First-principles data

Formula; Symmetry; System; Theory; Result
Mg₂CoCuO₆; R3; -; PET-OMat-S (machine-learned potential); frequency of the lowest Γ-point optical mode (negative values denote imaginary frequencies) 213.8 1/cm
TiNi₄Ag; F4̄3m; at 10 GPa; EAM (force field); cell volume per atom 12.4 Å³/atom
CoNi₃Al₄; Pmmm; +2% biaxial strain in the (100) plane, other dimensions held; r2SCAN; "average nearest-neighbor distance 2.491 Å; shortest center-to-vertex distance in the Al coordination polyhedron 2.484 Å; first-shell Al bond distance (max.) 2.525 Å"
V₃S₂Te₄; P3m1; spins alternating (11-20) planes; rev-vdW-DF2; "DOS within ~0.4 eV of EF 0.935 states/eV per atom; largest on-site spin moment 0.304 Bohr magnetons; energy relative to the ferromagnetically initialized configuration 20.42 meV per V atom"
ordered Ta₀.₅Nb₀.₅I₃Br; C2; -1.5% uniaxial strain along [010]; r²SCAN+D3(BJ); electron effective mass m* 1.35 m_e
ordered YTa₀.₅Nb₀.₅O₄; P2; -; PBEsol; calculated VBM–CBM gap 3.55 eV
RbMgCrF₆; P312; -; PET-OMat-S (machine-learned potential); frequency of the lowest Γ-point optical mode (negative values denote imaginary frequencies) 72.57 1/cm
ordered Ti₀.₇₅Zr₀.₂₅S₀.₇₅Se₁.₂₅; Cm; at 4 GPa; rev-vdW-DF2; cell volume per atom 19.6 Å³/atom